Calculated properties

La2Pd4AlGe3 [P-4m2]
functional: r²SCAN
ρλ product along the least favorable axis: 34.9 ×10⁻¹⁶ Ω m²

Rb2Si4O9 [P63/m]
functional: r²SCAN
B/G ratio: 1.42
v_l: 7.21 km/s
transverse speed of sound: 4.35 km/s
average sound velocity: 4.81 km/s
Debye temp.: 616 K
minimum lattice thermal conductivity: 1.6 W/mK

V4WCr3 [Pmmm, No. 47]
functional: r²SCAN
unscreened free-carrier plasma energy ħω_p: 5.68 eV
minimum Drude plasma frequency over polarization directions: 4.80 eV
energy of the lowest plasmon mode: 10.79 eV
total solar absorptance of an opaque surface: 39 %
visible light transmittance of a 10 nm film: 15 %
hyperbolic spectral bandwidth Δ(ħω): 0.00 eV

Mg5Ag4Ga4 [I4/m, No. 87]
functional: r²SCAN
average Bader charge of Mg: 1.50 e
average Bader charge of Ag: -1.69 e
average Bader charge of Ga: -0.18 e